First-principles data

crystal; case; functional; remark; C 1s BE (vs. E_vac of the adsorbate-free surface, one-point calibration to experiment) [eV]
α-cristobalite SiO2(101) with 4.9 single silanols per nm²; "C atom (bonded to 3 C and Y; one of 3 alike) of intact adsorbed Y(MeCp)3, coverage 0.61 per nm²"; r2SCAN ΔSCF on r2SCAN+rVV10 geometries; its lab check passed, but had no case like this; 289.23